{"compound": "ScIn2AlO6", "space_group": "C2/m", "method": "r2SCAN+D3(BJ)-ATM", "theoretical band gap [eV]": 2.24}
{"compound": "magnesium telluride (MgTe)", "space_group": "P4₂/mnm, No. 136", "method": "DFT-r2SCAN", "theoretical band gap [eV]": 3.08, "observed": "MgTe (zincblende, F-43m): band gap 3.4 eV (direct, low temperature)"}